Computed values

bixbyite dysprosium sesquioxide, nitrogen at the oxygen position by DD-RSH-CAM => nearest-neighbor N-O distance (charge state +5) 1.22 Å, displacement of N from the lattice site in charge state +5 2.22 Å, nearest-neighbor N-O distance (charge state +4) 1.32 Å, displacement of N from the lattice site in charge state +4 2.18 Å